Calculated properties

* HfSnTe4 (space group I-4, No. 82), (001) plane strained biaxially by -2.4%: PBE0@PBE calculated band-gap energy 1.5 eV
* SnPbSi6 (space group P-42m, No. 111): DFT (LDA) formation energy 0.2 eV atom⁻¹
* cubic perovskite cesium calcium fluoride (space group Pm-3m, No. 221), (001) plane strained biaxially by +1%: DFT-PBE volume per atom 20 Å^3/atom
* AgMnNbO4 (space group P4122): DFT-r2SCAN highest spin moment of any atom 4.480 μ_B